| crystal | space group | system | functional | remark | ⁶⁹Ga isotropic hyperfine coupling [MHz] | dipolar hyperfine coupling T(⁶⁹Ga) (A∥ = A$_{iso}$ + 2T) [MHz] |
|---|---|---|---|---|---|---|
| wurtzite GaN | P63mc | P on N's site next to interstitial Be, charge +1, spin 1/2, about Cs symmetry, nucleus: Ga with 4 N at 1.93 to 1.94 Å, 4.57 Å from the atom with the most spin | DFT-HSE06 | this charge is never the stable one; the isotropic part lacks core polarization | 50.7 | 2.42 |